{"compound": "H3PO4-induced splitting of the Si–N bond in a water-solvated silicon nitride cluster (Si(OH)3-NHSiH3)", "system": "1 explicit waters beyond the reactants, c(etchant) = 1 mol/L, associative", "method": "ωB97M-V/SMD//B3LYP-D4", "remark": "this method missed its lab check; ωB97M-V's Si-N barriers are far below those from measured etch rates", "gas-phase electronic energy component of the Gibbs free energy of activation at 25 °C [kJ/mol]": 3.0, "continuum solvation contribution to ΔG‡ at 25 °C [kJ/mol]": -40.4, "ΔZPE‡ at 25 °C [kJ/mol]": 15.7, "thermal enthalpy contribution to ΔG‡ at 25 °C [kJ/mol]": -4.0, "activation entropy term −TΔS‡ at 25 °C [kJ/mol]": 60.0}
{"compound": "cleavage of the Ti–O bond by aqueous F⁻ in the Ti(OH)3-OTi(OH)3 cluster model of TiO2", "system": "no additional explicit H2O molecules, 1 mol/L etchant, path in which the incoming group first binds to the metal", "method": "ωB97M-V/SMD//B3LYP-D4", "remark": "this method missed its lab check; the metal has fewer neighbors than in many solids, so may react far more easily than its film; the metal may hold too few waters; with so few waters the barrier may be far off; ωB97M-V's barriers on metals are below measured ones; forms with a further bridge, which can be much lower, were left out", "gas-phase electronic energy component of the Gibbs free energy of activation at 25 °C [kJ/mol]": 58.7, "continuum solvation contribution to ΔG‡ at 25 °C [kJ/mol]": -21.0, "ΔZPE‡ at 25 °C [kJ/mol]": -0.7, "thermal enthalpy contribution to ΔG‡ at 25 °C [kJ/mol]": -4.5, "activation entropy term −TΔS‡ at 25 °C [kJ/mol]": 12.5}
{"compound": "rupture of the Ga–O linkage of Ga(OH)2(H2O)–OSi(OH)3 (a molecular model of gallium silicate) on reaction with HF in water", "system": "1 M etchant, 3 more waters treated explicitly, bond from the metal to the incoming group forms first", "method": "ωB97M-V/SMD//B3LYP-D4", "remark": "this method missed its lab check; the metal has fewer neighbors than in many solids, so may react far more easily than its film; the metal may hold too few waters; ωB97M-V's barriers on metals are below measured ones; forms with a further bridge, which can be much lower, were left out", "gas-phase electronic energy component of the Gibbs free energy of activation at 25 °C [kJ/mol]": 29.6, "continuum solvation contribution to ΔG‡ at 25 °C [kJ/mol]": 2.8, "ΔZPE‡ at 25 °C [kJ/mol]": -2.8, "thermal enthalpy contribution to ΔG‡ at 25 °C [kJ/mol]": -1.2, "activation entropy term −TΔS‡ at 25 °C [kJ/mol]": 1.5}
{"compound": "wet-etch step in which HF in water breaks the Zr-O bond of the ZrO2 cluster model Zr(OH)F2-OZr(OH)3", "system": "1 M etchant, 3 more waters treated explicitly, bond from the metal to the incoming group forms first", "method": "ωB97M-V/SMD//B3LYP-D4", "remark": "this method missed its lab check; the metal has fewer neighbors than in many solids, so may react far more easily than its film; the metal may hold too few waters; ωB97M-V's barriers on metals are below measured ones; forms with a further bridge, which can be much lower, were left out", "gas-phase electronic energy component of the Gibbs free energy of activation at 25 °C [kJ/mol]": 55.2, "continuum solvation contribution to ΔG‡ at 25 °C [kJ/mol]": 0.1, "ΔZPE‡ at 25 °C [kJ/mol]": -2.4, "thermal enthalpy contribution to ΔG‡ at 25 °C [kJ/mol]": -0.6, "activation entropy term −TΔS‡ at 25 °C [kJ/mol]": 1.2}
{"compound": "rupture of the Ge–O linkage of GeF3–OSi(OH)3 (a molecular model of germanium silicate) on reaction with HF in water", "system": "1 M etchant, 3 more waters treated explicitly, associative channel", "method": "ωB97M-V/SMD//B3LYP-D4", "remark": "this method missed its lab check", "gas-phase electronic energy component of the Gibbs free energy of activation at 25 °C [kJ/mol]": 45.6, "continuum solvation contribution to ΔG‡ at 25 °C [kJ/mol]": -7.0, "ΔZPE‡ at 25 °C [kJ/mol]": 3.1, "thermal enthalpy contribution to ΔG‡ at 25 °C [kJ/mol]": -1.9, "activation entropy term −TΔS‡ at 25 °C [kJ/mol]": 2.3}
{"compound": "aqueous cleavage of the Zn-O bond of Zn(OH)(H2O)2-OZn(OH)(H2O)2 (a cluster model of an oxide of In, Ga, Zn or Sn, such as IGZO or ITO) by HO2⁻ (keeping its O-O bond)", "system": "1 M etchant, 3 more waters treated explicitly, bond from the metal to the incoming group forms first", "method": "ωB97M-V/SMD//B3LYP-D4", "remark": "this method missed its lab check; the metal has fewer neighbors than in many solids, so may react far more easily than its film; the metal may hold too few waters; ωB97M-V's barriers on metals are below measured ones; forms with a further bridge, which can be much lower, were left out", "gas-phase electronic energy component of the Gibbs free energy of activation at 25 °C [kJ/mol]": 49.1, "continuum solvation contribution to ΔG‡ at 25 °C [kJ/mol]": -15.7, "ΔZPE‡ at 25 °C [kJ/mol]": -4.1, "thermal enthalpy contribution to ΔG‡ at 25 °C [kJ/mol]": 0.7, "activation entropy term −TΔS‡ at 25 °C [kJ/mol]": -1.6}
{"compound": "the aqueous cleavage of the Si-Si bond of Si(OH)2-Si on an edge of a ten-atom cage cut from silicon and capped with H, as on a (100) face (a cluster model of silicon) by HF with H3O⁺", "system": "3 further explicit waters, etchant at 1 mol/L, its parts already together, associative path", "method": "ωB97M-V/SMD//B3LYP-D4", "remark": "this method missed its lab check; a lower path may exist", "gas-phase electronic energy component of the Gibbs free energy of activation at 25 °C [kJ/mol]": 41.3, "continuum solvation contribution to ΔG‡ at 25 °C [kJ/mol]": -29.0, "ΔZPE‡ at 25 °C [kJ/mol]": 12.0, "thermal enthalpy contribution to ΔG‡ at 25 °C [kJ/mol]": -0.5, "activation entropy term −TΔS‡ at 25 °C [kJ/mol]": 56.7}
{"compound": "the aqueous cleavage of the In-O bond of InF2(H2O)-OIn(OH)2(H2O) (a cluster model of In2O3) by HCl", "system": "3 further explicit waters, etchant at 1 mol/L, its parts already together, a path on which the metal first binds the new group", "method": "ωB97M-V/SMD//B3LYP-D4", "remark": "this method missed its lab check; the metal has fewer neighbors than in many solids, so may react far more easily than its film; the metal may hold too few waters; ωB97M-V's barriers on metals are below measured ones; forms with a further bridge, which can be much lower, were left out", "gas-phase electronic energy component of the Gibbs free energy of activation at 25 °C [kJ/mol]": 43.0, "continuum solvation contribution to ΔG‡ at 25 °C [kJ/mol]": -3.7, "ΔZPE‡ at 25 °C [kJ/mol]": -2.7, "thermal enthalpy contribution to ΔG‡ at 25 °C [kJ/mol]": -2.8, "activation entropy term −TΔS‡ at 25 °C [kJ/mol]": 5.2}
{"compound": "the aqueous cleavage of the Si-O bond of Si(OH)3-OH by H3PO4", "system": "1 further explicit water, etchant at 1 mol/L, associative path", "method": "ωB97M-V/SMD//B3LYP-D4", "remark": "this method missed its lab check", "gas-phase electronic energy component of the Gibbs free energy of activation at 25 °C [kJ/mol]": -55.8, "continuum solvation contribution to ΔG‡ at 25 °C [kJ/mol]": 48.1, "ΔZPE‡ at 25 °C [kJ/mol]": 7.7, "thermal enthalpy contribution to ΔG‡ at 25 °C [kJ/mol]": -5.2, "activation entropy term −TΔS‡ at 25 °C [kJ/mol]": 61.6}
{"compound": "water-induced Si-O bond cleavage of the Si(CH2CH2CF3)(OH)2-OSiH3 cluster (low-k film or silane monolayer model) in aqueous solution", "system": "+3 explicit H2O, pure H2O, associative", "method": "ωB97M-V/SMD//B3LYP-D4", "remark": "this method missed its lab check", "gas-phase electronic energy component of the Gibbs free energy of activation at 25 °C [kJ/mol]": 21.4, "continuum solvation contribution to ΔG‡ at 25 °C [kJ/mol]": 12.1, "ΔZPE‡ at 25 °C [kJ/mol]": 14.9, "thermal enthalpy contribution to ΔG‡ at 25 °C [kJ/mol]": -6.4, "activation entropy term −TΔS‡ at 25 °C [kJ/mol]": 62.0}
{"compound": "GeH2(SiH3)-H + NH2O⁻ (aqueous Ge-H cleavage, SiGe cluster model)", "system": "1 M etchant, 3 more waters treated explicitly, associative channel", "method": "ωB97M-V/SMD//B3LYP-D4", "remark": "this method missed its lab check; ωB97M-V's barriers for Ge and SiGe are far above those from measured etch rates", "gas-phase electronic energy component of the Gibbs free energy of activation at 25 °C [kJ/mol]": 50.2, "continuum solvation contribution to ΔG‡ at 25 °C [kJ/mol]": 26.7, "ΔZPE‡ at 25 °C [kJ/mol]": -3.8, "thermal enthalpy contribution to ΔG‡ at 25 °C [kJ/mol]": 0.3, "activation entropy term −TΔS‡ at 25 °C [kJ/mol]": 49.3}
{"compound": "hydrolysis of the W–O bond in the WO3 cluster model WO2(OH)-OWO2OH by H2O in aqueous solution", "system": "no additional explicit waters, 1 M etchant, hydrolysis path", "method": "ωB97M-V/SMD//B3LYP-D4", "remark": "this method missed its lab check; the metal has fewer neighbors than in many solids, so may react far more easily than its film; the metal may hold too few waters; ωB97M-V's barriers on metals are below measured ones; forms with a further bridge, which can be much lower, were left out", "gas-phase electronic energy component of the Gibbs free energy of activation at 25 °C [kJ/mol]": -4.6, "continuum solvation contribution to ΔG‡ at 25 °C [kJ/mol]": 33.2, "ΔZPE‡ at 25 °C [kJ/mol]": -5.2, "thermal enthalpy contribution to ΔG‡ at 25 °C [kJ/mol]": -2.3, "activation entropy term −TΔS‡ at 25 °C [kJ/mol]": 4.4}
{"compound": "reaction of the F⁻ anion with the silicon nitride model compound Si(NH2)3-NH2 to break the Si–N bond under aqueous conditions", "system": "1 M etchant, 4 more waters treated explicitly, associative channel", "method": "ωB97M-V/SMD//B3LYP-D4", "remark": "this method missed its lab check; ωB97M-V's Si-N barriers are far below those from measured etch rates", "gas-phase electronic energy component of the Gibbs free energy of activation at 25 °C [kJ/mol]": -34.0, "continuum solvation contribution to ΔG‡ at 25 °C [kJ/mol]": 20.3, "ΔZPE‡ at 25 °C [kJ/mol]": 11.7, "thermal enthalpy contribution to ΔG‡ at 25 °C [kJ/mol]": -2.8, "activation entropy term −TΔS‡ at 25 °C [kJ/mol]": 57.6}
{"compound": "Zr–O bond cleavage in Zr(OH)3-OZr(OH)3 (a cluster model of ZrO2) by OH⁻ in aqueous solution", "system": "hydrolysis in 1 M etchant with 6 extra explicit solvent waters", "method": "ωB97M-V/SMD//B3LYP-D4", "remark": "this method missed its lab check; the metal has fewer neighbors than in many solids, so may react far more easily than its film; the metal may hold too few waters; ωB97M-V's barriers on metals are below measured ones; forms with a further bridge, which can be much lower, were left out", "gas-phase electronic energy component of the Gibbs free energy of activation at 25 °C [kJ/mol]": 72.1, "continuum solvation contribution to ΔG‡ at 25 °C [kJ/mol]": -12.1, "ΔZPE‡ at 25 °C [kJ/mol]": -8.8, "thermal enthalpy contribution to ΔG‡ at 25 °C [kJ/mol]": 0.9, "activation entropy term −TΔS‡ at 25 °C [kJ/mol]": -4.2}